a calculation of effective masses (r²SCAN on HSE06's structure, without spin-orbit coupling) run on bismuth tungsten oxide Bi14WO24 (space group P1) finished: holes' distance to the next band at their edge = 0.10 eV
a calculation of effective masses (r²SCAN on HSE06's structure, without spin-orbit coupling) run on ordered Ga0.5Al0.5Br2 (space group Pnna) finished: holes' distance to the next band at their edge = 0.16 eV
a calculation of effective masses (r²SCAN on HSE06's structure, without spin-orbit coupling) run on diamond (C) finished: holes' distance to the next band at their edge = 0.00 eV
a calculation of effective masses (r²SCAN on HSE06's structure, without spin-orbit coupling) run on strontium niobium oxide Sr3Nb2O8 (space group R-3m) finished: holes' distance to the next band at their edge = 0.22 eV